| formula | symmetry | system | theory | remark | result |
|---|---|---|---|---|---|
| tetragonal PdPt3 intermetallic | I4/mmm | (213) slab | r²SCAN | - | vacuum work function 5.4 eV |
| triclinic Ba3SrSb2O9 | P-1 | (011) slab | r²SCAN | perhaps lowered by a distortion | specific surface energy 1.0 J/m² |
| Th3B2C3 | P2/m | - | r²SCAN+rVV10 | - | formation energy from the elements -0.5 eV atom⁻¹ |
| GeTe3 | P3m1 | - | rev-vdW-DF2 | - | net spin moment 0.0 μ_B/atom |